Calculated properties

Within HSE06 on r2SCAN geometries, an H atom (neighbours Zn at 1.60 Å (which has 2 O), In at 1.92 Å (4 O); nearest O at 2.43 and 2.47 Å) at an O vacancy holding two H (charge 0; as two H on metals; the missing O was bonded to 2 In and 2 Zn; nearest metals Zn at 1.9 Å, In at 2.2 Å, In at 2.5 Å, Zn at 2.7 Å and Zn at 3.6 Å) in amorphous indium zinc oxide with an atomic In:Zn ratio of 1:5 (remark: such values missed their lab check, which had only other elements; a learned potential made the glass) is found to have a quadrupole coupling C_Q of ²H of 0.063 MHz and a field-gradient asymmetry η of 0.47. An H atom (neighbours In at 1.88 Å (which has 5 O), In at 2.11 Å (5 O); nearest O at 2.73 and 2.87 Å) at an O vacancy holding one H (charge +1; as H on metal; the missing O was bonded to 3 In and 1 Zn; nearest metals In at 2.1 Å, In at 2.2 Å, In at 2.5 Å, Zn at 2.7 Å and In at 3.6 Å) in amorphous In-Zn oxide (In:Zn = 2:1) was studied in DFT (r2SCAN) (remark: such values missed their lab check, which had only other elements; a learned potential made the glass; includes a lasting rearrangement of the glass), where its quadrupole coupling C_Q of ²H equals 0.048 MHz and its field-gradient asymmetry η equals 0.05. Within DFT (r2SCAN), an H atom (neighbours In at 1.68 Å (which has 4 O), Ga at 2.13 Å (3 O); nearest O at 2.42 and 2.48 Å) at an O vacancy holding one H (charge -1; as H on metal; the missing O was bonded to 1 In and 2 Ga; nearest metals Ga at 1.4 Å, Ga at 1.6 Å, In at 2.4 Å, Ga at 2.9 Å and Ga at 3.4 Å) in amorphous indium gallium oxide with an atomic In:Ga ratio of 1:5 (remark: such values missed their lab check, which had only other elements; a learned potential made the glass; metals trap two of the electrons, and in HSE06 such forms are almost never as stable as charge +1) is found to have a quadrupole coupling C_Q of ²H of 0.074 MHz and a field-gradient asymmetry η of 0.18. Within HSE06 on r2SCAN geometries, an H atom (neighbours Zn at 1.78 Å (which has 3 O), Zn at 1.78 Å (3 O), Zn at 1.85 Å (3 O); nearest O at 2.89 and 2.92 Å) at an O vacancy holding one H (charge +1; as H on metal; the missing O was bonded to 4 Zn; nearest metals Zn at 1.6 Å, Zn at 2.0 Å, Zn at 2.1 Å, Zn at 2.9 Å and Zn at 3.5 Å) in amorphous gallium zinc oxide with an atomic Ga:Zn ratio of 1:5 (remark: such values missed their lab check, which had only other elements; a learned potential made the glass) is found to have a quadrupole coupling C_Q of ²H of -0.043 MHz and a field-gradient asymmetry η of 0.41. Within LAK on r2SCAN geometries, an H atom (neighbours Zn at 1.73 Å (which has 4 O), In at 1.88 Å (3 O); nearest O at 2.42 and 2.61 Å) at an O vacancy holding two H (charge 0; as two H on metals; the missing O was bonded to 2 In and 1 Ga; nearest metals In at 1.8 Å, Ga at 2.0 Å, In at 2.9 Å, Zn at 3.1 Å and In at 3.3 Å) in amorphous In-Ga-Zn oxide (In:Ga:Zn = 3:1:1) (remark: such values missed their lab check, which had only other elements; a learned potential made the glass; includes a lasting rearrangement of the glass) is found to have a quadrupole coupling C_Q of ²H of 0.053 MHz and a field-gradient asymmetry η of 0.41. An H atom (of a hydroxyl; nearest O at 1.008 and 1.58 Å; its O has Ga at 1.91 Å (which has 4 O), Zn at 1.96 Å (3 O), Zn at 2.18 Å (5 O)) at an O vacancy holding two H (charge +2; as one H on metal and a hydroxyl; the missing O was bonded to 1 Ga and 3 Zn; nearest metals Zn at 1.7 Å, Zn at 2.0 Å, Zn at 2.9 Å, Ga at 3.0 Å and Zn at 3.1 Å) in amorphous Ga-Zn oxide (Ga:Zn = 1:2) was studied in HSE06 on r2SCAN geometries (remark: such values missed their lab check, which had only other elements; a learned potential made the glass; includes a lasting rearrangement of the glass), where its quadrupole coupling C_Q of ²H equals 0.177 MHz and its field-gradient asymmetry η equals 0.08. Within LAK on r2SCAN geometries, an H atom (of a hydroxyl; nearest O at 0.988 and 1.74 Å; its O has In at 2.14 Å (which has 6 O), In at 2.40 Å (5 O)) at an O vacancy holding two H (charge +2; as one H on metal and a hydroxyl; the missing O was bonded to 2 In and 1 Ga; nearest metals Ga at 1.8 Å, In at 2.3 Å, In at 2.4 Å, Zn at 3.4 Å and Zn at 3.7 Å) in amorphous 5:1:6 indium-gallium-zinc oxide (remark: such values missed their lab check, which had only other elements; a learned potential made the glass) is found to have a quadrupole coupling C_Q of ²H of 0.220 MHz and a field-gradient asymmetry η of 0.07. Within LAK on r2SCAN geometries, an H atom (neighbours Ga at 1.60 Å (which has 3 O), Zn at 1.66 Å (3 O); nearest O at 2.47 and 2.75 Å; H at 2.23 Å) at an O vacancy holding two H (charge 0; as two H on metals; the missing O was bonded to 2 Ga and 1 Zn; nearest metals Zn at 1.7 Å, Ga at 1.9 Å, Ga at 2.1 Å, Ga at 3.1 Å and Zn at 3.3 Å) in amorphous 1:2:1 indium-gallium-zinc oxide (remark: such values missed their lab check, which had only other elements; a learned potential made the glass) is found to have a quadrupole coupling C_Q of ²H of 0.103 MHz and a field-gradient asymmetry η of 0.17. An H atom (neighbours Ga at 1.58 Å (which has 3 O), Ga at 1.96 Å (4 O); nearest O at 2.42 and 2.56 Å) at interstitial H (charge -1; as H on metal; nearest metals Ga at 1.6 Å, Ga at 2.0 Å, Ga at 2.9 Å, In at 3.0 Å and Zn at 3.3 Å) in amorphous 1:3:6 indium-gallium-zinc oxide was studied in DFT (r2SCAN) (remark: such values missed their lab check, which had only other elements; a learned potential made the glass; usually not the lowest form at this charge), where its quadrupole coupling C_Q of ²H equals 0.069 MHz and its field-gradient asymmetry η equals 0.34. An H atom (neighbours In at 1.82 Å (which has 4 O), In at 1.94 Å (3 O); nearest O at 2.54 and 2.71 Å) at an O vacancy holding two H (charge 0; as two H on metals; the missing O was bonded to 3 In; nearest metals In at 1.8 Å, In at 2.3 Å, In at 2.4 Å, In at 3.1 Å and In at 3.3 Å) in amorphous indium zinc oxide with an atomic In:Zn ratio of 5:1 was studied in HSE06 on r2SCAN geometries (remark: such values missed their lab check, which had only other elements; a learned potential made the glass), where its quadrupole coupling C_Q of ²H equals 0.072 MHz and its field-gradient asymmetry η equals 0.15. Within HSE06 on r2SCAN geometries, an H atom (neighbours Zn at 1.70 Å (which has 3 O), Zn at 1.79 Å (4 O); nearest O at 2.50 and 2.61 Å) at an O vacancy with one H 2.4 Å away (charge -1; as H on metal; the missing O was bonded to 1 In and 3 Zn; the metals nearest to the vacant site are In at 1.7 Å, Zn at 1.8 Å, Zn at 2.0 Å, Zn at 2.3 Å and In at 3.3 Å) in amorphous indium zinc oxide with an atomic In:Zn ratio of 1:3 (remark: such values missed their lab check, which had only other elements; a learned potential made the glass; it may ionize in a larger cell; metals trap two of the electrons, and in HSE06 such forms are almost never as stable as charge +1; the sign means little, as η is near 1) is found to have a quadrupole coupling C_Q of ²H of -0.032 MHz and a field-gradient asymmetry η of 0.96. Within DFT (r2SCAN), an H atom (of a hydroxyl; nearest O at 1.009 and 1.60 Å; its O has Ga at 1.86 Å (which has 4 O), Ga at 1.95 Å (5 O)) at an O vacancy holding two H (charge +2; as one H on metal and a hydroxyl; the missing O was bonded to 3 Ga; nearest metals Ga at 1.7 Å, Ga at 2.1 Å, Ga at 2.9 Å, Ga at 3.3 Å and Ga at 3.4 Å) in amorphous form of Ga2O3 (remark: such values missed their lab check, which had only other elements; a learned potential made the glass) is found to have a quadrupole coupling C_Q of ²H of 0.173 MHz and a field-gradient asymmetry η of 0.07. Within HSE06 on r2SCAN geometries, an H atom (neighbours Ga at 1.57 Å (which has 3 O), Zn at 2.23 Å (2 O); nearest O at 2.60 and 2.63 Å) at an O vacancy holding one H (charge -1; as H on metal; the missing O was bonded to 2 Ga and 1 Zn; nearest metals Zn at 1.6 Å, Ga at 1.7 Å, Ga at 1.9 Å, Ga at 3.2 Å and Ga at 3.2 Å) in amorphous In-Ga-Zn oxide (In:Ga:Zn = 1:4:1) (remark: such values missed their lab check, which had only other elements; a learned potential made the glass; metals trap two of the electrons, and in HSE06 such forms are almost never as stable as charge +1) is found to have a quadrupole coupling C_Q of ²H of 0.072 MHz and a field-gradient asymmetry η of 0.09. Within DFT (r2SCAN), an H atom (neighbours In at 1.74 Å (which has 4 O); nearest O at 2.74 and 2.76 Å) at an O vacancy holding one H (charge -1; as H on metal; the missing O was bonded to 4 In; nearest metals In at 2.0 Å, In at 2.0 Å, In at 2.5 Å, In at 2.5 Å and Zn at 3.4 Å) in amorphous 10:1:1 indium-gallium-zinc oxide (remark: such values missed their lab check, which had only other elements; a learned potential made the glass; it may ionize in a larger cell; metals trap two of the electrons, and in HSE06 such forms are almost never as stable as charge +1) is found to have a quadrupole coupling C_Q of ²H of 0.058 MHz and a field-gradient asymmetry η of 0.07. Within DFT (r2SCAN), an H atom (neighbours Ga at 1.69 Å (which has 4 O), In at 2.01 Å (5 O); nearest O at 2.37 and 2.47 Å) at interstitial H (charge -1; as H on metal; nearest metals Ga at 1.7 Å, In at 2.0 Å, Ga at 2.6 Å, In at 3.6 Å and Ga at 3.7 Å) in amorphous indium gallium oxide with an atomic In:Ga ratio of 3:1 (remark: such values missed their lab check, which had only other elements; a learned potential made the glass; usually not the lowest form at this charge) is found to have a quadrupole coupling C_Q of ²H of 0.048 MHz and a field-gradient asymmetry η of 0.39. Within DFT (r2SCAN), an H atom (neighbours Ga at 1.64 Å (which has 2 O), Zn at 1.72 Å (3 O); nearest O at 2.44 and 2.52 Å) at an O vacancy holding one H (charge -1; as H on metal; the missing O was bonded to 2 Ga and 1 Zn; nearest metals Ga at 1.2 Å, Ga at 1.8 Å, Zn at 2.1 Å, Ga at 3.4 Å and Ga at 3.7 Å) in amorphous gallium zinc oxide with an atomic Ga:Zn ratio of 1:1 (remark: such values missed their lab check, which had only other elements; a learned potential made the glass; metals trap two of the electrons) is found to have a quadrupole coupling C_Q of ²H of 0.078 MHz and a field-gradient asymmetry η of 0.27.